[r2SCAN meta-GGA] monoclinic RbCoNbSe3 (P21/m): Rb 4p electron count per atom (filled states) = 6.0, Rb 4p-band center vs. VBM (occupied states) = -12.05 eV, Co 3d electron count per atom (filled states) = 7.7, Co 3d-band center vs. VBM (occupied states) = -2.24 eV, Nb 4d electron count per atom (filled states) = 4.0, Nb 4d-band center vs. VBM (occupied states) = -3.16 eV
[r2SCAN meta-GGA] Au2AsP2 (C2/m): P 3p electron count per atom (filled states) = 3.6, occupied P 3p band center relative to the Fermi level = -4.73 eV
[r2SCAN meta-GGA] güggenite (Cu2MgO3): Cu 3d electron count per atom (filled states) = 9.3, Cu 3d-band center vs. VBM (occupied states) = -2.27 eV, O 2p electron count per atom (filled states) = 5.3, O 2p-band center vs. VBM (occupied states) = -3.70 eV
[r2SCAN meta-GGA] cubic Gd4RhCd (F-43m): Gd 5d electron count per atom (filled states) = 2.2, occupied Gd 5d band center relative to the Fermi level = -1.51 eV, Gd 4f electron count per atom (filled states) = 7.0, occupied Gd 4f band center relative to the Fermi level = -5.45 eV, Rh 4d electron count per atom (filled states) = 8.4, occupied Rh 4d band center relative to the Fermi level = -2.70 eV
[r2SCAN meta-GGA] monoclinic La3RhPt (P21/m): La 5d electron count per atom (filled states) = 2.1, occupied La 5d band center relative to the Fermi level = -2.10 eV, La 4f electron count per atom (filled states) = 0.2, occupied La 4f band center relative to the Fermi level = -2.26 eV, Rh 4d electron count per atom (filled states) = 8.3, occupied Rh 4d band center relative to the Fermi level = -2.71 eV
[r2SCAN meta-GGA] Sr6Ag2In (Immm): Ag 4d electron count per atom (filled states) = 9.9, occupied Ag 4d band center relative to the Fermi level = -5.02 eV, In 5s electron count per atom (filled states) = 1.7, occupied In 5s band center relative to the Fermi level = -4.90 eV, In 5p electron count per atom (filled states) = 3.6, occupied In 5p band center relative to the Fermi level = -0.83 eV
[r2SCAN meta-GGA] monoclinic Ra2AmF8 (C2/m): Am 6d electron count per atom (filled states) = 1.1, Am 6d-band center vs. VBM (occupied states) = -3.63 eV, Am 5f electron count per atom (filled states) = 5.7, Am 5f-band center vs. VBM (occupied states) = -1.02 eV, F 2p electron count per atom (filled states) = 5.6, F 2p-band center vs. VBM (occupied states) = -2.31 eV
[r2SCAN meta-GGA] monoclinic Ca2LaPt2 (P21/m): La 5d electron count per atom (filled states) = 2.2, occupied La 5d band center relative to the Fermi level = -2.67 eV, La 4f electron count per atom (filled states) = 0.2, occupied La 4f band center relative to the Fermi level = -2.55 eV, Pt 5d electron count per atom (filled states) = 9.2, occupied Pt 5d band center relative to the Fermi level = -3.22 eV
[r2SCAN meta-GGA] monoclinic Mg6AuZn5 (P2/m): Au 5d electron count per atom (filled states) = 9.8, occupied Au 5d band center relative to the Fermi level = -5.32 eV, Zn 3d electron count per atom (filled states) = 10, occupied Zn 3d band center relative to the Fermi level = -7.74 eV
[r2SCAN+rVV10] tetragonal C8H24N2O4S (P42/nmc): C 2p electron count per atom (filled states) = 3.1, C 2p-band center vs. VBM (occupied states) = -5.35 eV, H 1s electron count per atom (filled states) = 0.6, H 1s-band center vs. VBM (occupied states) = -5.50 eV, O 2p electron count per atom (filled states) = 4.9, O 2p-band center vs. VBM (occupied states) = -2.21 eV
[r2SCAN meta-GGA] MgCu3Si2 (Immm): Cu 3d electron count per atom (filled states) = 9.7, occupied Cu 3d band center relative to the Fermi level = -3.70 eV, Si 3p electron count per atom (filled states) = 3.6, occupied Si 3p band center relative to the Fermi level = -3.78 eV
[r2SCAN meta-GGA] tetragonal CaPd2AsP (I4mm): Pd 4d electron count per atom (filled states) = 9.3, occupied Pd 4d band center relative to the Fermi level = -3.51 eV, As 4s electron count per atom (filled states) = 1.7, occupied As 4s band center relative to the Fermi level = -11.76 eV, As 4p electron count per atom (filled states) = 3.9, occupied As 4p band center relative to the Fermi level = -4.12 eV
[r2SCAN meta-GGA] ScMoC2 (P63/mmc): Sc 3d electron count per atom (filled states) = 1.9, Mo 4d electron count per atom (filled states) = 4.9, C 2p electron count per atom (filled states) = 3.2, occupied C 2p band center relative to the Fermi level = -3.23 eV
[r2SCAN+U] tetragonal CuGaAlO4 (P4122): Cu 3d electron count per atom (filled states) = 9.2, Cu 3d-band center vs. VBM (occupied states) = -3.38 eV, Ga 4s electron count per atom (filled states) = 0.5, Ga 4s-band center vs. VBM (occupied states) = -6.59 eV, Ga 4p electron count per atom (filled states) = 0.8, Ga 4p-band center vs. VBM (occupied states) = -4.49 eV
[r2SCAN meta-GGA] triclinic Ag6Zn3Ga2 (P-1): Ga 4p electron count per atom (filled states) = 3.1, occupied Ga 4p band center relative to the Fermi level = -3.44 eV
[r2SCAN+rVV10] CdZn2Te3 (Cc): Te 5p electron count per atom (filled states) = 5.1, Te 5p-band center vs. VBM (occupied states) = -2.31 eV
[r2SCAN+U+rVV10] triclinic CsSrFe2Br8 (P-1): Cs 5p electron count per atom (filled states) = 6.0, Cs 5p-band center vs. VBM (occupied states) = -7.62 eV, Fe 3d electron count per atom (filled states) = 6.1, Fe 3d-band center vs. VBM (occupied states) = -5.17 eV, Br 4p electron count per atom (filled states) = 5.6, Br 4p-band center vs. VBM (occupied states) = -2.42 eV
[r2SCAN+rVV10] trigonal CsBaBiI6 (P312): Cs 5p electron count per atom (filled states) = 6.0, Cs 5p-band center vs. VBM (occupied states) = -7.01 eV, Ba 5p electron count per atom (filled states) = 6.0, Ba 5p-band center vs. VBM (occupied states) = -11.87 eV, Bi 6s electron count per atom (filled states) = 2.0, Bi 6s-band center vs. VBM (occupied states) = -9.75 eV
[r2SCAN meta-GGA] orthorhombic Sr2CaMoO6 (Pmmn): Mo 4d electron count per atom (filled states) = 3.3, Mo 4d-band center vs. VBM (occupied states) = -4.34 eV, O 2p electron count per atom (filled states) = 5.1, O 2p-band center vs. VBM (occupied states) = -2.06 eV
[r2SCAN meta-GGA] orthorhombic FeRhPt14 (Amm2): Fe 3d electron count per atom (filled states) = 6.4, occupied Fe 3d band center relative to the Fermi level = -3.99 eV, Rh 4d electron count per atom (filled states) = 8.2, occupied Rh 4d band center relative to the Fermi level = -2.82 eV, Pt 5d electron count per atom (filled states) = 8.9, occupied Pt 5d band center relative to the Fermi level = -3.45 eV
[r2SCAN+rVV10] monoclinic RbGeClF2 (P21/m): Cl 3p electron count per atom (filled states) = 5.5, Cl 3p-band center vs. VBM (occupied states) = -2.33 eV, F 2p electron count per atom (filled states) = 5.6, F 2p-band center vs. VBM (occupied states) = -4.16 eV
[r2SCAN+rVV10] triclinic C24H24CuN6O14S2 (P-1): N 2p electron count per atom (filled states) = 3.6, N 2p-band center vs. VBM (occupied states) = -5.20 eV, H 1s electron count per atom (filled states) = 0.5, H 1s-band center vs. VBM (occupied states) = -6.57 eV, Cu 3d electron count per atom (filled states) = 9.3, Cu 3d-band center vs. VBM (occupied states) = -2.24 eV
[r2SCAN meta-GGA] orthorhombic Bi2ScIrO8 (Cmmm): Bi 6s electron count per atom (filled states) = 1.4, occupied Bi 6s band center relative to the Fermi level = -9.33 eV, Bi 6p electron count per atom (filled states) = 1.1, occupied Bi 6p band center relative to the Fermi level = -5.41 eV, Sc 3d electron count per atom (filled states) = 1.1, occupied Sc 3d band center relative to the Fermi level = -4.02 eV
[r2SCAN meta-GGA] tetragonal Pd2AuBi (P4/mmm): Pd 4d electron count per atom (filled states) = 9.4, occupied Pd 4d band center relative to the Fermi level = -2.58 eV, Au 5d electron count per atom (filled states) = 9.7, occupied Au 5d band center relative to the Fermi level = -4.10 eV, Bi 6s electron count per atom (filled states) = 1.8, occupied Bi 6s band center relative to the Fermi level = -10.80 eV